Calculated properties

Compound; Symmetry; System; Functional; Computed smallest direct gap [eV]; observed
NbK₂SbO₆; Fm3̄m, #225; -; LAK; 2.712; -
wurtzite GaAs; P6₃mc, #186; -1% biaxial strain in the (10-10) plane; HSE06@PBE; 1.284; unstrained GaAs (zincblende, F-43m): band gap = 1.4 eV
GeSc₂SeTe₃; Imm2, #44; -; HSE06 hybrid DFT; 0.932; -
SnCd₃S₂Se₂; P3m1, #156; -; PBEsol+U; 0.856; -